Formula; System; Method; Remark; Mixing enthalpy ΔH_mix with respect to RhAsI and IrAsI in the same 2D structure [meV per atom]
IrRhAs₂I₂; atomically thin sheet; MACE-MPA-0 (machine-learned potential); doubtful: the cell and its end members may not have kept one structure; -3.789
Ir₃RhAs₄I₄; atomically thin sheet; MACE-MPA-0 (machine-learned potential); doubtful: the cell and its end members may not have kept one structure; -2.871